Calculated properties

| Formula | Space group | experimental value | Method | Result |
|---|---|---|---|---|
| Ba₂₄AuIn₁₆P₃₁ | P1 | - | HSEsol | V/N 29.4 Å³ per atom |
| tetragonal CuO | I4/mmm | CuO (C2/c): density = 6.5 g/cm³ (298 K) | r2SCAN+U+rVV10 | density 6.65 g/cc |